First-principles data

compound & case & theory & remark & bulk energy difference ΔE (equally strained parent crystal minus unstrained monoclinic P21/c) [meV per cation] \\
\hline
Pbcn Hf$_{0.5}$Zr$_{0.5}$O$_{2}$ (111) slab in vacuum (5 cation layers) & Miller indices referred to a 4.9 × 5.7 × 5.2 Å cell, alternating Hf and Zr planes, under -1.5% biaxial strain, clean surfaces & r2SCAN on r2SCAN+rVV10 geometries & not checked against measurements & 128.4 \\